r²SCAN run on CeNi2Al3 (space group P6/mmm) finished: bulk modulus = 115 GPa
r²SCAN run on Sr3Ag4Ga4 (space group Immm), neutral Sr vacancy, Sr-rich finished: formation energy = 2.80 eV
r²SCAN+rVV10 run on HgSb2 (space group I4122), (211) surface (remark: perhaps lowered by a distortion) finished: surface energy = 0.34 J/m²
r²SCAN run on RbNbN2 (space group No. 61), (021) surface plane (remark: may be polar) finished: surface energy = 1.43 J/m²
rev-vdW-DF2 run on GeAs2Se4 (space group No. 166) finished: formation energy = -0.15 eV per atom
the RPA on the rivals' mixture (on r²SCAN's orbitals) run on Ag2HgSiTe2Se2 (space group No. 5) finished: energy above the rivals' mixture by the RPA = 65 meV per atom
r²SCAN+rVV10 run on C6O3N6 (space group P21/c) finished: formation energy = 0.33 eV per atom
r²SCAN run on TbCoGa4Ge (space group No. 123) finished: shear modulus = 45 GPa, Young's modulus = 116 GPa